First-principles data

As4 Ga4 In1 P1 (space group R3m, #160); r2SCAN; enthalpy of formation: -0.4 eV per atom
Hf1 O6 Zr2 (space group P3̄m1, #164); MACE-MPA-0 (machine-learned potential); enthalpy of formation: -3.5 eV per atom